{"formula": "trigonal Ti2SnO6", "sg": "P-31m", "xc": "HSE06 with spin-orbit coupling", "calculated E_g [eV]": 3.5}